We ran r2SCAN on TaFe2C [I4/mmm] and found that its calculated band gap is 0.0 eV.
We ran r2SCAN on Li2Ru2BAs2 [I4/mmm] and found that its calculated band gap is 0.0 eV.
We ran r2SCAN on Tm2S3 [P-62m] and found that its density is 4.96 g/cm³ and its energy above competing phases is 168 meV/atom. Experimentally, Tm2S3 (Ho2S3 type, P21/m) has a density of 6.27 g/cm³.
When Ag4Fe2Mo3O14 [R3m] is calculated with r2SCAN+U, the volume is 14 Å³/atom.
We ran r2SCAN on Ti6Cr6Ge3SiSb2 [P-6] and found that its largest atomic moment is 2.53 μB, its magnetisation is 0.44 T, its size of the spin polarisation at Fermi level is 16 % and its lead of parallel spins over the best other order is 127 meV per magnetic atom.
We ran r2SCAN+U on MnFe6In3GaTiO18 [Pnn2] and found that its net moment is 0.2 μB/atom.
When WMo2N6 [Cmcm] is calculated with r2SCAN+rVV10, the volume is 9 Å³/atom.
We ran r2SCAN on Fe4Ru3Pd [P-6m2] and found that its bulk modulus is 196 GPa.